Simulation summary

- a single Cl adatom on monolayer MoS2: r2SCAN+rVV10 d_min(adatom–S) at the lowest-energy adsorption site 2.41 Å, height above the topmost atom of the clean surface at the most stable adsorption site 2.36 Å, Bader charge at the lowest-energy site -0.31 e, absolute Hirshfeld spin moment of the adatom at its most stable site 0.49 μB